Simulation summary

crystal; space group; theory; calculated electronic band gap [eV]
Au9Ag2PdIn3; P3m1; PBEsol; 0.0
CrF2; P21/c; r2SCAN0; 5.0